Calculated properties

| Formula | Case | Method | Remark | ⁵¹V nuclear quadrupole coupling constant (NQCC) [MHz] |
|---|---|---|---|---|
| 4H-silicon carbide | vanadium-on-silicon substitution paired with a boron-on-silicon substitution, 4H polytype, charge -1, spin 1/2, on the hexagonal site of Si and the quasi-cubic site of Si, about C1 symmetry, nucleus: V with 4 C at 1.95 to 2.02 Å, part of the defect and with the most spin | r2SCAN on HSE06 geometries | not checked against measurements; the sign means little, as η is near 1 | -5.78 |